DFT results

tetragonal Ca2AsCl in P4/mmm by MS0 -> mean atomic volume 26.1 Å³ per atom
trigonal BiPtLaO6 in P312 by MACE-MPA-0 (machine-learned potential) -> GH 36.64 GPa, modulus of elasticity (Hill average) 99.42 GPa, C11 183.5 GPa, C12 108.3 GPa, C13 86.88 GPa, C33 133.5 GPa